Al(CH3CH(CH2)CH3)2Cp(ads) on aluminum/ruthenium-terminated RuAl(110) by rev-vdW-DF2 (remark: an adsorbate's ring lies on the surface, and has nearly left its metal) → shortest bond from adsorbate Al to surface Al 2.63 Å, shortest bond from adsorbate Al to surface Ru 2.66 Å, shortest bond from adsorbate C to surface Ru 2.23 Å, shortest bond from adsorbate H to surface Ru 1.95 Å, longest Al-C bond length within the adsorbate 2.06 Å, C-H bond length within the adsorbate 1.16 Å
surface-bound AlH2Cl on aluminum-terminated Ni2Al3(10-11) by rev-vdW-DF2 → shortest bond from adsorbate Al to surface Al 2.53 Å, shortest bond from adsorbate Cl to surface Al 2.39 Å, shortest bond from adsorbate H to surface Al 1.75 Å, Al-Cl bond length within the adsorbate 2.36 Å, longest Al-H bond length within the adsorbate 1.80 Å
AlHCl2 adsorbed on Al-terminated D023-ZrAl3(110) by rev-vdW-DF2 → shortest bond from adsorbate Al to surface Al 2.63 Å, shortest bond from adsorbate Al to surface Zr 2.79 Å, shortest bond from adsorbate Cl to surface Al 2.59 Å, shortest bond from adsorbate H to surface Al 1.74 Å, longest Al-Cl bond length within the adsorbate 2.26 Å, Al-H bond length within the adsorbate 1.80 Å
AlI3 on Al/Sc-terminated Al3Sc(111) in the presence of preadsorbed iodine (5.2 × 10¹⁴ atoms/cm²), slab cell with a surface area of 1.16 nm² by rev-vdW-DF2 (remark: an adsorbed state may be short-lived) → shortest bond from adsorbate Al to surface Al 2.77 Å, shortest bond from adsorbate Al to surface Sc 3.36 Å, shortest bond from adsorbate I to surface Al 2.78 Å, shortest bond from adsorbate I to surface Sc 3.08 Å, longest Al-I bond length within the adsorbate 2.78 Å
Al(CH3)2Cl on N(CH3)2-covered, Al-terminated Al3Ta(110) (N(CH3)2 coverage 3.6 nm⁻²), slab cell with a surface area of 1.4 nm² by rev-vdW-DF2 → shortest bond from adsorbate Al to surface Al 2.67 Å, shortest bond from adsorbate Al to surface Ta 2.80 Å, shortest bond from adsorbate C to surface Al 2.24 Å, shortest bond from adsorbate Cl to surface Al 2.41 Å, longest Al-C bond length within the adsorbate 2.24 Å, Al-Cl bond length within the adsorbate 2.47 Å
AlI3 on the Al-precovered (15.8 atoms nm⁻²), Al/Rh-terminated RhAl(110) surface, slab cell with a surface area of 1.01 nm² by rev-vdW-DF2 (remark: the surface itself rearranges) → shortest bond from adsorbate Al to surface Al 2.62 Å, shortest bond from adsorbate I to surface Al 2.75 Å, longest Al-I bond length within the adsorbate 2.85 Å
AlH3(N(CH3)3) adsorbed on Al-terminated γ-TiAl(110) precovered with 17.5 F per nm², slab cell with a surface area of 1.37 nm² by rev-vdW-DF2 (remark: the surface itself rearranges; an adsorbed state may be short-lived; it may split as it lands; the layer has a lower arrangement that the search missed; the search may have missed a lower arrangement of the layer; may include a further rebuilding of the surface) → shortest bond from adsorbate Al to surface Al 3.17 Å, shortest bond from adsorbate H to surface Al 1.89 Å, Al-N bond length within the adsorbate 2.04 Å, longest C-N bond length within the adsorbate 1.49 Å, longest Al-H bond length within the adsorbate 1.68 Å